An O atom (bonded to 1 In, 1 Ga and 1 Zn; 3.61 Å from the defect) at interstitial H (charge -1; as H on metal; nearest metals Ga at 1.6 Å, In at 1.9 Å, Ga at 2.9 Å, In at 3.3 Å and Ga at 3.4 Å) in amorphous indium gallium zinc oxide with an atomic ratio of In:Ga:Zn = 2:3:1 was studied in LAK on r²SCAN geometries (remark: such values missed their lab check; a learned potential made the glass; usually not the lowest form at this charge; includes a lasting rearrangement of the glass), where its ¹⁷O NMR quadrupolar coupling parameter C_Q equals 5.54 MHz.
An O atom (bonded to 1 In and 2 Ga; 3.34 Å from the defect) at an O vacancy holding two H (charge +2; as one H on metal and a hydroxyl; the missing O was bonded to 3 Ga; nearest metals Ga at 1.9 Å, Ga at 2.2 Å, Ga at 2.3 Å, In at 3.5 Å and Ga at 3.7 Å) in indium gallium oxide (amorphous, 1 In per 5 Ga) was studied in DFT (r2SCAN) (remark: such values missed their lab check; a learned potential made the glass), where its ¹⁷O NMR quadrupolar coupling parameter C_Q equals 3.74 MHz and its EFG tensor asymmetry equals 0.07.
An O atom (bonded to 3 Ga; 3.07 Å from the defect) at an O vacancy with one H 3.9 Å away (charge -1; as H on metal; the missing O was bonded to 2 Ga and 2 Zn; the metals nearest to the vacant site are Ga at 1.4 Å, Ga at 1.7 Å, Ga at 2.1 Å, Ga at 3.0 Å and Ga at 3.6 Å) in gallium zinc oxide (amorphous, 5 Ga per 1 Zn) was studied in LAK on r²SCAN geometries (remark: such values missed their lab check; a learned potential made the glass; metals trap two of the electrons), where its ¹⁷O NMR quadrupolar coupling parameter C_Q equals -5.44 MHz.
Within DFT (r2SCAN), an O atom (bonded to 1 In and 3 Ga; to 1 In and 2 Ga without the defect; 3.41 Å from the defect) at interstitial H (charge -1; as a hydroxyl; nearest metals Ga at 2.3 Å, Ga at 2.5 Å, In at 2.6 Å, Ga at 2.6 Å and In at 2.9 Å) in indium gallium oxide (amorphous, 1 In per 1 Ga) (remark: such values missed their lab check; a learned potential made the glass; metals trap two of the electrons, and in HSE06 such forms are almost never as stable as charge +1; includes a lasting rearrangement of the glass) is found to have a ¹⁷O NMR quadrupolar coupling parameter C_Q of -2.80 MHz and an EFG tensor asymmetry of 0.45.
An O atom (bonded to 1 Ga and 3 Zn; 2.74 Å from the defect) at an O vacancy holding two H (charge 0; as two H on metals; the missing O was bonded to 2 Ga and 2 Zn; nearest metals Ga at 2.2 Å, Ga at 2.4 Å, Zn at 2.5 Å, Zn at 2.6 Å and Ga at 3.6 Å) in amorphous Ga-Zn oxide (Ga:Zn = 2:1) was studied in HSE06 on r²SCAN geometries (remark: such values missed their lab check; a learned potential made the glass), where its ¹⁷O NMR quadrupolar coupling parameter C_Q equals -2.25 MHz.
An O atom (bonded to 1 In and 2 Ga; 3.10 Å from the defect) (the lower in coupling of 2 such) at an O vacancy (charge 0; the missing O was bonded to 2 In and 1 Ga; nearest metals Ga at 1.4 Å, In at 2.1 Å, In at 2.5 Å, Ga at 2.9 Å and Ga at 3.3 Å) in indium gallium oxide (amorphous, 1 In per 2 Ga) was studied in HSE06 on r²SCAN geometries (remark: such values missed their lab check; a learned potential made the glass), where its ¹⁷O NMR quadrupolar coupling parameter C_Q equals 3.82 MHz.
An O atom (bonded to 1 In, 1 Ga and 2 Zn; 3.31 Å from the defect) at an O vacancy holding one H (charge -1; as H on metal; the missing O was bonded to 1 In, 1 Ga and 2 Zn; nearest metals Zn at 1.5 Å, Ga at 1.7 Å, Zn at 2.0 Å, In at 2.6 Å and Ga at 3.5 Å) in amorphous indium gallium zinc oxide with an atomic ratio of In:Ga:Zn = 1:3:6 was studied in HSE06 on r²SCAN geometries (remark: such values missed their lab check; a learned potential made the glass; metals trap two of the electrons, and in HSE06 such forms are almost never as stable as charge +1), where its ¹⁷O NMR quadrupolar coupling parameter C_Q equals -2.46 MHz.
Within LAK on r²SCAN geometries, an O atom (bonded to 3 In and 1 Ga at 2.09 to 2.27 Å) in indium gallium oxide (amorphous, 2 In per 1 Ga) (quenched sample no. 5, free of defects) (remark: such values missed their lab check; a learned potential made the glass) is found to have a ¹⁷O NMR quadrupolar coupling parameter C_Q of 2.40 MHz.